Computed values

crystal	space group	system	theory	remark	result	lab value
Sn2SSe	R3m	In substituting for Sn (next to 3 S), 1 in 14	r2SCAN+rVV10	doubtful: it includes the strain energy of another functional's geometry	substitution energy E_sub -0.2 eV	-
L10 MnAl	-	-	SOGGA	-	DOS within ~0.4 eV of E_F 0.613 states/eV per atom; electron spin polarization in an energy window around E_F -36.35 %; maximum atom-resolved spin moment 2.422 μB	MnAl (τ, P4/mmm): ordered moment 1.94 μB (for Mn)
CsMnVCl₆	P312, No. 149	-	DFT-PBEsol	-	minimum optical phonon frequency ω_min at the Γ point (imaginary modes negative) 44.00 cm-1	-
GeS₂	Fdd2, No. 43	(100)-oriented surface, slab thickness = 6.4 Å	N12-SX	-	electron affinity (EA) 3.8 eV	-
SnGe₃Si₆	I4̄m2, No. 119	neutral Ge-site vacancy (site 1 of 2), relative to the pure elements, supercell of 30 atoms	DFT-r2SCAN	-	formation energy E_f 3.9 eV	-
RhSn₄	Ccce, No. 68	-	r2SCAN-L	doubtful: it includes the strain energy of another functional's geometry	E_f -0.2 eV/atom	-
MnFe	R-3m	-	MS1	-	Fermi velocity averaged over the Fermi surface 4.308 10⁵ m/s	-
Zr₂Co₂Al	Immm, No. 71	(100)-oriented surface, slab thickness = 8.0 Å	HSE12s	-	calculated energy band gap 0.0 eV	-
PdTe	R3m, No. 160	substitutional Bi on the Te site, with 16.7% bismuth	DFT-r2SCAN	-	lattice parameter a 11.26 Å; c 3.785 Å; average nearest-neighbor distance at the 5-coordinate dopant site 2.799 Å; ΔV/V (per-atom volumes) 0.778 %	-
ZnMoO4	P2/c	Ge substituting for Mo, 1 in 4	r2SCAN+rVV10	-	substitution energy E_sub 5.6 eV	-
Y₃Ru₃Ga₈	C2/m, No. 12	neutral Y-site vacancy (12-fold site), periodic cell with 28 atoms	HSEsol	-	DOS within ~0.4 eV of E_F 0.429 states/eV per atom	-
V₃Mo	Fm3̄m, No. 225	(110)-oriented surface, slab thickness = 6.4 Å	WC	-	DOS within ~0.2 eV of E_F 1.424 states/eV per atom	-
In₆Ga₂TeSe₇	-	two-dimensional crystal	HISS	-	calculated width of the largest electronic gap close to E_F 2.602 eV; calculated energy gap between occupied and unoccupied states 2.602 eV	-
Tl₂ZnSnSe₄	I4̄2m, No. 121	substitutional Bi on the Zn site, 1-in-4 replacement	DFT-HSE06	doubtful: it includes the strain energy of another functional's geometry	substitution energy E_sub 2.3 eV	-
MgCdSSe	Pmn2₁, No. 31	(100)-oriented surface, slab thickness = 4.2 Å	r2SCAN+rVV10	-	electron affinity (EA) 3.3 eV	-
Pd₂NiAu	P4/mmm, No. 123	(110)-oriented surface, slab thickness = 7.9 Å	DFT-HSE06	doubtful: the cells may be in different spin or electronic states, so their differences needn't come from the stated change	DOS within ~0.2 eV of E_F 0.268 states/eV per atom; electron spin polarization in an energy window around E_F -33.14 %	-